First-principles data

1. TlFe2S3 [P21/m]: r²SCAN specific heat at constant volume at 298 K 0.330 kJ/(kg K)
2. LaCrIrO6 [P-31c], at 300 K: r2SCAN+U frequency ω at which the normalized cumulative κL of 100 nm grains reaches 50% 71 cm^-1, frequency ω at which the normalized cumulative κL of 100 nm grains reaches 90% 264 cm^-1
3. Y4N2S3 [C2/m]: r²SCAN S a-axis RMS displacement at 298 K 0.081 angstrom, square root of the b-axis mean-square displacement of S at 298 K 0.075 angstrom, S c-axis RMS displacement at 298 K 0.084 angstrom
4. P2O5 [Fdd2]: r²SCAN (remark: signs depend on the cell's orientation) ionic Pockels tensor component r42^ion -1.24 pm/V, ionic Pockels tensor component r51^ion -1.07 pm/V, ionic Pockels tensor component r33^ion -0.44 pm/V, ionic Pockels tensor component r13^ion 0.37 pm/V, ionic Pockels tensor component r23^ion 0.18 pm/V
5. LiY(CN2)2 [Pbcn]: HSE ion-clamped dielectric constant 3.49, refractive index (RI) 1.87, linear birefringence 0.556, sub-bandgap reflectance 0.092, αe 11.4 Å³ per formula unit
6. Cu3ScO6 [Cmmm], at T = 300 K: r²SCAN a-axis lattice thermal conductivity 11 W/mK, LTC along the b-axis 11 W/mK, lattice part of the thermal conductivity along c 12 W/mK
7. ZrSiO4 [I41/amd]: r²SCAN rms vibrational amplitude of zirconium along a single axis at T = 298 K 0.052 angstrom, rms vibrational amplitude of silicon along a single axis at T = 298 K 0.054 angstrom, rms vibrational amplitude of oxygen along a single axis at T = 298 K 0.073 angstrom
8. LiCaNiF6 [P-31c]: r2SCAN+U computed E_gap 1.93 eV
9. SrGe6N8 [Imm2], holes: r2SCAN + SOC thermopower S with 1e+18 carriers/cm³ at 300 K 673 μV K⁻¹, thermopower S with 1e+19 carriers/cm³ at 300 K 475 μV K⁻¹, thermopower S with 1e+20 carriers/cm³ at 300 K 282 μV K⁻¹, thermopower S with 1e+21 carriers/cm³ at 300 K 112 μV K⁻¹
10. Cd2Zn2Te3Se [C2], holes: HSE06 + SOC thermopower S with 1e+18 carriers/cm³ at 300 K 430 μV K⁻¹, thermopower S with 1e+19 carriers/cm³ at 300 K 248 μV K⁻¹, thermopower S with 1e+20 carriers/cm³ at 300 K 109 μV K⁻¹, thermopower S with 1e+21 carriers/cm³ at 300 K 32 μV K⁻¹
11. MgGeF6 [R-3]: r²SCAN ion-clamped dielectric constant 2.00, ionic dielectric constant ε_ion 2.71, refractive index (RI) 1.41, linear birefringence 0.002, sub-bandgap reflectance 0.029, αe 5.67 Å³ per formula unit
12. Li2TiGeO5 [P4/nmm]: r²SCAN (remark: has imaginary modes; without LO-TO splitting) highest phonon wavenumber at q = 0 (without LO–TO splitting) 863 cm^-1
13. CoAuS2 [R-3m], holes: r2SCAN + SOC (remark: The undoped crystal's own electrons and holes change the coefficient by 10 μV/K or more up to 10¹⁹ per cm³ at 600 K and up to 10²⁰ at 900 K, and the second set's often at heavier doping and lower temperature too. Those values, of which some even have their sign reversed, hang on the gap, and on giving electrons and holes the same relaxation time. r2SCAN usually makes a gap too narrow. HSE06 gives these bands a gap of 1.19 eV) thermopower S with 1e+18 carriers/cm³ at 900 K -163 μV K⁻¹, thermopower S with 1e+19 carriers/cm³ at 900 K -36 μV K⁻¹, thermopower S with 1e+20 carriers/cm³ at 900 K 271 μV K⁻¹, thermopower S with 1e+21 carriers/cm³ at 900 K 140 μV K⁻¹
14. double perovskite CaMnTi2O6 [P42mc]: r2SCAN+U and HSE06 maximum thickness-shear-mode (TSM) coupling coefficient k² 6.6 %, largest thin-film piezoelectric coefficient e31,f 2.00 C/m², (e31,f²/ε)_max 8.7 GPa
15. BaCdSbF [P4/nmm], holes: HSE06 + SOC thermopower S with 1e+18 carriers/cm³ at 600 K 522 μV K⁻¹, thermopower S with 1e+19 carriers/cm³ at 600 K 334 μV K⁻¹, thermopower S with 1e+20 carriers/cm³ at 600 K 152 μV K⁻¹, thermopower S with 1e+21 carriers/cm³ at 600 K 65 μV K⁻¹
16. MgZnTe2 [Pmn21]: r2SCAN and r2SCAN+rVV10 (remark: signs depend on the cell's orientation) electrooptic constant r13 2.95 pm/V, electrooptic constant r51 2.76 pm/V, electrooptic constant r23 -2.59 pm/V, electrooptic constant r42 -2.52 pm/V, electrooptic constant r33 0.10 pm/V
17. PtSeS [C2/m]: r2SCAN+rVV10 (remark: without LO-TO splitting) highest phonon wavenumber at q = 0 (without LO–TO splitting) 337 cm^-1
18. AgCuCrF6 [C2/c]: r2SCAN+U maximum phonon frequency 596 cm^-1, frequency of the uppermost LO branch as q → 0 596 cm^-1, average phonon frequency 266 cm^-1, Debye temperature from the first moment of the phonon density of states 511 K, largest phonon band gap 73 cm^-1, zero-point energy (ZPE) 49.5 meV per atom
19. Sr7H12Cl2 [P-6]: r²SCAN (remark: without LO-TO splitting) highest phonon wavenumber at q = 0 (without LO–TO splitting) 1084 cm^-1
20. Ru2As3P [Pm]: r²SCAN (remark: signs depend on the cell's orientation) electrooptic constant r42 -0.34 pm/V, electrooptic constant r13 -0.34 pm/V, electrooptic constant r53 0.14 pm/V, electrooptic constant r51 -0.07 pm/V
21. BaLa2ZnS5 [I4/mcm]: r²SCAN vibrational free energy at 50 K 30 meV per atom, vibrational free energy at 100 K 25 meV per atom, vibrational free energy at 200 K 5 meV per atom, vibrational free energy at 298 K -27 meV per atom, vibrational free energy at 600 K -167 meV per atom, vibrational free energy at 1000 K -411 meV per atom
22. Zn2SnS4 [I-42m], at 600 K: r²SCAN intragranular κ_lat along the a axis (grain size 100 nm) 2.2 W/mK, b-axis lattice thermal conductivity of a single 100 nm grain 2.2 W/mK, c-axis lattice thermal conductivity of a single 100 nm grain 3.4 W/mK
23. BaMgAs2 [Fmm2], holes: r2SCAN + SOC (remark: The undoped crystal's own electrons and holes change the coefficient by 10 μV/K or more up to 10²⁰ per cm³ at 300 K, up to 10²¹ at 600 K and up to 10²¹ at 900 K, and the second set's often at heavier doping and lower temperature too. Those values, of which some even have their sign reversed, hang on the gap, and on giving electrons and holes the same relaxation time. r2SCAN usually makes a gap too narrow. HSE06 gives these bands a gap of 0.12 eV) maximum S²σ/τ at 300 K 15 ×10¹⁰ W/(m K² s), maximum S²σ/τ at 600 K 12 ×10¹⁰ W/(m K² s), maximum S²σ/τ at 900 K 5.1 ×10¹⁰ W/(m K² s)
24. RbLi(NH2)2 [Pnma], holes: r2SCAN + SOC maximum S²σ/τ at 300 K 8.4 ×10¹⁰ W/(m K² s), maximum S²σ/τ at 600 K 9.6 ×10¹⁰ W/(m K² s), maximum S²σ/τ at 900 K 9.4 ×10¹⁰ W/(m K² s)